DFT results

compound  space group  system  method  S (ne = 10¹⁹ cm⁻³, T = 600 K, τ⁻¹ ∝ DOS) [μV K⁻¹]  S (p = 10¹⁹ cm⁻³, T = 600 K, 1/τ ∝ DOS) [μV K⁻¹]
Na3BP2  P21/c  temperature: 600, bands: hse06, doping: 19  Boltzmann transport with scattering in proportion to the density of states (r2SCAN's bands fitted to HSE06's, with spin-orbit coupling)  -356  376